Computed values

M'-YTaO4 in P2/c, neutral Y vacancy, 24-atom cell, from the pure elements by GGA-PBE → ΔE_f 14.3 eV
GeSi5 in P2/m, neutral H interstitial, 24-atom cell, Si-rich by GGA-PBEsol (remark: doubtful: it includes the strain energy of another functional's geometry) → ΔE_f 1.2 eV
wurtzite AlAs, neutral Al monovacancy (V_{Al}), 36-atom cell, As-rich by r²SCAN → ΔE_f 3.2 eV
LaRhGe3 in Fmm2, neutral Ge vacancy (4-fold site), under +1.2% of biaxial strain in the (110) plane (on the ordered crystal's own axes), 25-atom cell, from the pure elements by GGA-PBEsol → ΔE_f 2.2 eV
Pb4SSeTe2 in Pmm2, neutral Pb monovacancy (V_{Pb}) (site 3 of 4), 32-atom cell, from the pure elements by PET-OMat-S (machine-learned potential) → ΔE_f 1.8 eV
C in I4_1/amd, neutral O interstitial (O_{i}), under -1% of biaxial strain in the (001) plane, 32-atom cell, from the pure elements by DFT-LDA (remark: doubtful: it includes the strain energy of another functional's geometry) → ΔE_f 7.3 eV
SnGe2SeTe2 in P3m1, neutral Ge antisite on the Se site (Ge_{Se}), 24-atom cell, from the pure elements by TPSS (remark: doubtful: it includes the strain energy of another functional's geometry) → ΔE_f 1.8 eV
Al2Ru in Fddd, neutral O interstitial (O_{i}), 24-atom cell, Ru-rich by GGA-PBE (remark: doubtful: it includes the strain energy of another functional's geometry) → ΔE_f 0.1 eV
NiCoSi4 in P4/mmm, neutral Ni monovacancy (V_{Ni}), under -2% of biaxial strain in the (001) plane, 24-atom cell, from the pure elements by MACE-MPA-0 (machine-learned potential) → ΔE_f 2.5 eV
AlGa2ScO6 in Cm, neutral Li interstitial (Li_{i}), 30-atom cell, from the pure elements by PW91 (remark: doubtful: it includes the strain energy of another functional's geometry) → ΔE_f 0.8 eV
GaTa2Sc2As in F222, neutral As monovacancy (V_{As}), 36-atom cell, from the pure elements by GGA-PBE → ΔE_f 4.0 eV
C15 NaAu2, neutral Na monovacancy (V_{Na}), 24-atom cell, Na-rich by DFT-LDA → ΔE_f 1.7 eV